Computed values

formula  space group  case  theory  remark  result
hydroxylated (0001) surface of α-Al₂O₃ with a bridging OH density of 15.3 nm⁻²  -  C atom (in C13H17HfO; bonded to 3 H and O) of the adsorbed product of the step O-H* + Hf(MeCp)2Me(OMe) → O-Hf(MeCp)2(OMe)* + CH4, coverage 0.73 per nm²  r2SCAN ΔSCF on r2SCAN+rVV10 geometries  its lab check passed, but had no case like this; the product may have lower forms  C 1s core-level binding energy (CLBE, from the surface's pre-adsorption vacuum level, aligned to one measured peak) 290.52 eV
zincblende Si₀.₅Ge₀.₅  F-43m, cubic  Ta_Si defect, an ordered alloy, net spin 0 μB at charge +1 and 1 μB at charge 0, in a metastable form at charge +1  DD-r2SCAN  such values missed their lab check  vertical optical emission energy, conduction band to defect, charge +1 before capture 0.98 eV; vertical excitation energy from the defect level to the CBM, initial charge state 0 1.04 eV; Eem^vert (h⁺ capture, initial q = 0) 0.06 eV; optical ionization energy (vertical) for hole detrapping from charge +1 0.12 eV
Ir  Fm-3m, cubic  under a constant hydrostatic pressure of 8 GPa, in tension along [100], other stresses relaxed, stress and strain counted from the hydrostatic state  r²SCAN  past the first instability in r2SCAN  enthalpy per atom at 27.5% tensile strain relative to zero strain 947.1 meV per atom; enthalpy per atom at 30% tensile strain relative to zero strain 1056.6 meV per atom; enthalpy per atom at 32.5% tensile strain relative to zero strain 1163.4 meV per atom
sublimation 2 Sm(C2H12B2N)3(s) → Sm2B12C12H72N6(g) (C2H12B2N has SMILES [BH3-][N+]([BH3-])(C)C)  -  chain structure, space group P21/c, 4 formula units per primitive cell  r2SCAN+rVV10//rev-vdW-DF2  the same calculation in rev-vdW-DF2 missed its lab check on differences between like compounds  ΔE_sub (static, no vibrations) 205.0 kJ/mol; sublimation enthalpy at 298 K from the static energy with a −2RT correction 200.1 kJ/mol
an extra C atom in amorphous Ti42Si8N50  -  in one cell, at the most stable site, with nearby atoms Si 1.84, Si 1.91, Ti 2.16, Ti 2.28, Ti 2.31, Ti 2.39 Å away, without zero-point energy  RPBE on rescaled r2SCAN geometries  not checked against measurements; a learned potential made the glass  solution energy at the most stable site (per atom, from diamond) -1.01 eV
native oxide of molybdenum, modeled as amorphous MoO₃ with 4.1 OH per nm²  -  reaction O-H* + RuO4 → O* and (RuO4·H)*, 1.46 nm² cell  ωB97M-V//r2SCAN+rVV10  r2SCAN+rVV10 missed its lab check on barriers; a lower path may exist; one patch of a glass that a learned potential made  activation barrier from the adsorbed state 1.25 eV; apparent activation energy relative to the separated reactants 0.72 eV
wurtzite ZnO containing 50 at.% beryllium relative to total cations  -  stress-free, one quasi-random Zn24Be24O48 cell  GGA-PBEsol  not checked against measurements  open-circuit LA velocity along c, vL^D 7.61 km s⁻¹
bare W(110)  -  (cyclopentadienyl)tris(dimethylamido)hafnium adsorbed on a full inhibitor layer of pyridine (bound by pyridine → C5H4N* + ½ H2; 4.7 per nm²), less one molecule per cell,, 1.48 nm² cell  transition-state theory on r2SCAN+rVV10  not checked against measurements; with estimated vibrations  Arrhenius E_des for intact molecular desorption at 250 °C 1.03 eV; log10 of the prefactor of molecular desorption in s⁻¹ at 250 °C 19.1; log10 k_des (k_des in s⁻¹) for desorption of the intact molecule at 150 °C 6.9; log10 k_des (k_des in s⁻¹) for desorption of the intact molecule at 250 °C 9.2; log10 k_des (k_des in s⁻¹) for desorption of the intact molecule at 350 °C 10.8